Simulation summary

HSE06 hybrid DFT gives the BaSrMg₂Bi₄(100) surface (I4mm, #107) (11.6 Å film) a calculated band gap of 0.0 eV.